Computed values

| compound | space group | system | method | result |
|---|---|---|---|---|
| ordered Si0.5Sn0.5 | Fmmm | -1.2% biaxial strain parallel to (010) | PBEsol | E(ε) − E(0) 2.754 meV per atom; average in-plane normal stress (+ tensile, − compressive) -1.338 GPa |
| zinc blende ZnTe | - | (110) in-plane biaxial strain of +1.5%, no out-of-plane cell relaxation | bond-order (force field) | E(ε) − E(0) 4.783 meV per atom; average in-plane normal stress (+ tensile, − compressive) 1.767 GPa |
| CdZn5O6 | P3m1 | +1% biaxial strain in the (0001) plane | PBE | E(ε) − E(0) 1.271 meV per atom; average in-plane normal stress (+ tensile, − compressive) 1.766 GPa |
| ordered Ge0.25Si0.75 | R3m | (0001) in-plane biaxial strain of +2%, no out-of-plane cell relaxation | r²SCAN | E(ε) − E(0) 11.59 meV per atom; average in-plane normal stress (+ tensile, − compressive) 4.284 GPa |
| Si3Ge2Sn | P3m1 | uniaxial strain ∥ [1-100]: +2.25%, transverse dimensions constant | GFN1-xTB (tight binding) | E(ε) − E(0) 3.853 meV per atom; uniaxial stress (tension positive) 2.288 GPa |
| MoW2S3Se3 | Cm | -1.6% biaxial strain parallel to (001) | PBE+D3(BJ) | E(ε) − E(0) 5.090 meV per atom; average in-plane normal stress (+ tensile, − compressive) -2.645 GPa |
| Fe3NiB2 | Fmm2 | -2% biaxial strain in the (001) plane | PET-OMat-S (machine-learned potential) | E(ε) − E(0) 9.410 meV per atom; average in-plane normal stress (+ tensile, − compressive) -8.572 GPa |
| B1 yttrium(III) nitride | - | +1.6% biaxial strain parallel to (001) | PBEsol | E(ε) − E(0) 7.957 meV per atom; average in-plane normal stress (+ tensile, − compressive) 5.720 GPa |
| In3As2Sb | Imm2 | uniaxial strain ∥ [100]: -3%, transverse dimensions constant | PBE | E(ε) − E(0) 7.479 meV per atom; uniaxial stress (tension positive) -2.563 GPa |
| AuCu3-type Pd3La | - | -2% biaxial strain parallel to (001) | PET-MAD-S 1.6 (machine-learned potential) | E(ε) − E(0) 8.395 meV per atom; average in-plane normal stress (+ tensile, − compressive) -3.774 GPa |
| Sc2H3P3O9 | P63/m | +3.6% biaxial strain in the (0001) plane | r²SCAN+D3(BJ)-ATM | E(ε) − E(0) 3.342 meV per atom; average in-plane normal stress (+ tensile, − compressive) 1.065 GPa |
| BiSbSe2Te | R3m | -1.2% biaxial strain parallel to (0001) | PET-OMAD-S+D3(BJ) (machine-learned potential) | E(ε) − E(0) 1.676 meV per atom; average in-plane normal stress (+ tensile, − compressive) -0.782 GPa |